First-principles data

Crystal; Case; Theory; Remark; Energy required to break the bond at T = 0 K [eV]
gas-phase dissociation AsMe2(NEtMe) → AsMe(NEtMe) + CH3; -; CCSD(T)//ωB97X-D3(BJ); not checked against measurements; 2.61
gas-phase dissociation CrO2(OH)(OtBu) → CrO2(OH) + OtBu; -; B2GP-PLYP-D3(BJ)//ωB97X-D3(BJ); "not checked against measurements; the double hybrid and the other functionals disagree; spin-contaminated"; 6.13
gas-phase dissociation SnF(hmds) → Sn(hmds) + F; hmds: bis(trimethylsilyl)amido; r2SCAN-D4//ωB97X-D3(BJ); not checked against measurements; 5.28
gas-phase dissociation AlMe2(NC4H8) → AlMe2 + NC4H8; ligand: pyrrolidino; ωB97M-V//ωB97X-D3(BJ); not checked against measurements; 4.10
gas-phase dissociation CoF(iPr-amd) → CoF + iPr-amd; iPr-amd: N,N'-diisopropylacetamidinato; PBE0-D3(BJ)//ωB97X-D3(BJ); "not checked against measurements; a ground state's spin is unsure"; 4.05
gas-phase dissociation SbMe2(NEt2) → SbMe(NEt2) + CH3; -; PBE0-D3(BJ)//ωB97X-D3(BJ); not checked against measurements; 2.36
gas-phase dissociation CrCpF → CrCp + F; -; ωB97M-V//ωB97X-D3(BJ); not checked against measurements; 5.67
TaCl₅(NH₃)(g) dissociating to TaCl₅(g) and NH₃(g); -; CCSD(T)//ωB97X-D3(BJ); not checked against measurements; 1.22
gas-phase dissociation Cr(C2Me2)(CO)4 → Cr(CO)4 + MeC≡CMe; C2Me2: 2-butyne; PBE0-D3(BJ)//ωB97X-D3(BJ); not checked against measurements; 2.13
gas-phase dissociation Y(NHMe)3 → Y(NHMe)2 + NHMe; -; B2GP-PLYP-D3(BJ)//ωB97X-D3(BJ); not checked against measurements; 3.78
gas-phase dissociation PtCp2 → PtCp + Cp; -; ωB97M-V//ωB97X-D3(BJ); not checked against measurements; 3.49
gas-phase dissociation Cu(nacnac)(N2) → Cu(N2) + nacnac; nacnac: N,N'-dimethyl-2,4-pentanediiminato; PBE0-D3(BJ)//ωB97X-D3(BJ); "not checked against measurements; a ligand is only loosely held, with no true bond"; 4.01